Simulation summary

| Compound | Symmetry | Case | Theory | Remark | Result | measured |
|---|---|---|---|---|---|---|
| TiSi (100) | #65 | thickness t = 7.2 Å | LDA | - | γ$_{surf}$ 1.84 J/m2 | - |
| W$_{2}$Se$_{3}$Te | #31 | sheet, number of layers: 1 | r²SCAN | doubtful | ionization potential (IP) 4.90 eV | - |
| WTi$_{3}$C$_{4}$ | #166 | Zr substitutional on Ti (site 2 of 2), sublattice concentration 1/12 | r²SCAN | - | DOS within ~0.4 eV of E$_{F}$ 0.257 states/eV per atom | - |
| Ru$_{4}$RhCoAl$_{6}$ | #99 | - | MACE-MPA-0 (machine-learned potential) | - | Voigt–Reuss–Hill shear modulus 127.9 GPa; Hill Young's modulus E$_{H}$ 316.1 GPa; stiffness matrix element C11 368.5 GPa; stiffness matrix element C12 114.4 GPa; stiffness matrix element C13 111.1 GPa; stiffness matrix element C33 380.9 GPa | - |
| Ag2S | Cmcm | (010) surface, 10.4 Å film | HSE06@PBE | - | calculated smallest valence-to-conduction band gap at the same k-point 2.506 eV | bulk Ag2S (P21/c): band gap 1.03 eV |
| HfTeSe | - | sheet | LDA | doubtful: it includes the strain energy of another functional's geometry | alloy formation energy referenced to the corresponding HfSe$_{2}$ and HfTe$_{2}$ sheets 1.240 meV/atom | - |
| tetragonal VIr | - | neutral Ir vacancy, biaxial ε$_{∥}$ = +0.75% on (001), 32 atoms/cell | PBEsol | - | DOS within ~0.4 eV of E$_{F}$ 1.066 states/eV per atom | - |
| CuGaSe$_{2}$ | #115 | Zn substitutional on Ga, sublattice concentration 1/8 | r²SCAN | - | calculated largest energy gap near the Fermi level 0.387 eV; calculated highest occupied to lowest unoccupied eigenvalue gap 0.000 eV | undoped CuGaSe2 (chalcopyrite, I-42d): band gap 1.67 eV |
| PdNiSi$_{2}$ (010) | #26 | thickness t = 11.7 Å | PBEsol | - | electron work function 4.38 eV | - |
| MnCoPdNi | Pmm2 | (110) surface, 8.5 Å film | PBE | - | electron work function 4.50 eV | - |
| SiGe$_{5}$N$_{8}$ | #166 | - | SevenNet-0 (machine-learned potential) | - | bulk modulus 231 GPa | - |
| Ge2SiN4 | I-42d | Ga substituting for Ge, 1 in 8 | r2SCAN+D3(BJ) | - | total magnetic moment per cell 1 Bohr magnetons; maximum local spin moment 0.085 Bohr magnetons | - |
| beta-Nb$_{2}$N | - | neutral O in an interstitial position, periodic cell with 27 atoms | PBEsol | - | DOS within ~0.4 eV of E$_{F}$ 0.463 states/eV per atom | - |
| CoNi$_{2}$Cu (110) | #25 | thickness t = 8.0 Å | PBEsol | - | DOS within ~0.2 eV of E$_{F}$ 1.225 states/eV per atom; DOS spin polarization near E$_{F}$ -73.58 %; maximum local spin moment 1.764 Bohr magnetons | - |
| TiWO$_{4}$ | #113 | - | PBE | - | volume 11.1 A^3/atom | - |
| Zr$_{3}$C$_{2}$ | #167 | neutral C interstitial, C-rich limit, 30-atom supercell | r2SCAN+rVV10+SOC | doubtful: it includes the strain energy of another functional's geometry | formation energy -1.88 eV | - |
| W$_{6}$Mo | #12 | - | PBEsol | - | shortest interatomic contact 2.724 Å | - |
| SiGe | #1 | C substitutional on Ge (site 4 of 4), sublattice concentration 1/16 | PET-OMAD-S (machine-learned potential) | - | energy of substitution 1.26 eV | - |
| ScGaN2 | R-3m | Cd substituting for Sc, 1 in 7 | LDA | doubtful | total magnetic moment per cell 0.001 Bohr magnetons; maximum local spin moment 0.000 Bohr magnetons | - |
| Ru$_{2}$Al$_{3}$ | - | (001) film, ≈7-Å-thick layer | PBE | - | electron work function 3.27 eV | - |
| LaPb$_{3}$ | #123 | neutral H in an interstitial position, +1% biaxial (001) strain, 32-atom supercell, La-rich conditions | LDA | doubtful: it includes the strain energy of another functional's geometry | formation energy 0.39 eV | - |
| Ti3F6Br5Cl | C2 | - | PET-MAD-S 1.6+D3(BJ) (machine-learned potential) | - | formation energy -2.59 eV atom⁻¹ | - |
| rhombohedral Sb | - | substitutional Sn, sublattice concentration 1/32 | LDA | doubtful | DOS within ~0.4 eV of E$_{F}$ 0.186 states/eV per atom | - |
| ZrWC$_{2}$ | #166 | Hf substitutional on Zr, sublattice concentration 1/7 | PBEsol | doubtful | energy of substitution -0.16 eV | - |